crystal	space group	theory	nearest neighbours (Hf–Fe) [Å]	nearest neighbours (Hf–Rh) [Å]
Hf$_{6}$Fe$_{5}$Rh	Immm	DFT-r2SCAN	2.70	2.76